With GGA-PBEsol, we obtain for Cu3FrS2 [P-3m1, No. 164] an a of 5.281 Å, a lattice parameter c of 6.741 Å, a density ρ of 4.873 g cm⁻³ and a ⟨d_NN⟩ of 2.388 Å. With GGA-PBEsol, we obtain for AlFeMn2Nb2 [Cmcm, No. 63] an a of 4.796 Å, a lattice parameter b of 8.418 Å, a lattice parameter c of 7.926 Å, a density ρ of 7.858 g cm⁻³ and a ⟨d_NN⟩ of 2.492 Å. With HSE06+D3, we obtain for As4Te3S3 [Cm] an a of 13.89 Å, a lattice parameter b of 3.770 Å, a lattice parameter c of 9.743 Å, a density ρ of 5.089 g cm⁻³, a ⟨d_NN⟩ of 2.441 Å and a β angle of the conventional unit cell of 95.15 deg. Calculations on chalcopyrite CdGeAs2 [I-42d, No. 122] (external pressure of 2 GPa) with r2SCAN meta-GGA yield an a of 5.930 Å, a lattice parameter c of 11.17 Å, a density ρ of 5.662 g cm⁻³, a ⟨d_NN⟩ of 2.473 Å, a shortest Ge–X distance (X in the first shell) of 2.424 Å and a longest Ge–X distance (X = first-shell neighbor) of 2.424 Å. In the lab, CdGeAs2 (chalcopyrite, I-42d) at ambient pressure shows a = 5.943, c = 11.217 Å (298 K) and a density of 5.6 g/cm³ (pycnometric). Calculations on BiCd2PO6 [Cmc21, No. 36] with GGA-PBEsol yield an a of 8.550 Å, a lattice parameter b of 11.30 Å, a lattice parameter c of 5.532 Å, a density ρ of 6.966 g cm⁻³ and a ⟨d_NN⟩ of 1.889 Å. With GGA-PBEsol, we obtain for Ga2Fe5Si [I4/mmm, No. 139] (under biaxial strain of -0.75% in the (001) plane) an a of 3.904 Å, a lattice parameter c of 11.38 Å, a density ρ of 8.552 g cm⁻³, a ⟨d_NN⟩ of 2.387 Å, a shortest Si–X distance (X in the first shell) of 2.365 Å and a longest Si–X distance (X = first-shell neighbor) of 2.365 Å. Calculations on Mn3Si [Pm-3n, No. 223] (external pressure of 6 GPa) with GGA-PBEsol yield an a of 4.364 Å, a density ρ of 7.710 g cm⁻³, a ⟨d_NN⟩ of 2.246 Å, a shortest Mn–X distance (X in the first shell) of 2.182 Å, a longest Mn–X distance (X = first-shell neighbor) of 2.672 Å and a ΔV/V_0 of -2.098 %. When Mn3Si (β) at ambient pressure is measured, the density is 6.6 g/cm³ (high-temperature form). Calculations on CuNi [P3m1, No. 156] with GGA-PBEsol yield an a of 2.476 Å, a lattice parameter c of 8.158 Å, a density ρ of 9.374 g cm⁻³, a ⟨d_NN⟩ of 2.458 Å, a shortest Ni–X distance (X in the first shell) of 2.440 Å and a longest Ni–X distance (X = first-shell neighbor) of 2.496 Å.